First-principles data

Crystal & Case & Method & Remark & Transition level above valence band of amorphous InGaZnO4 (-1/-2) [eV] \\
\hline
V_O complex with 2 N replacing 2 neighboring O, near the a-SiO$_{2}$/a-InGaZnO$_{4}$ interface & 0.7 Å into the amorphous InGaZnO4 from interface 2 & HISS & one site in one model; a metastable level in HSE06; its depth differs with its charge; the same calculation in HSE06 missed its lab check & 3.34 \\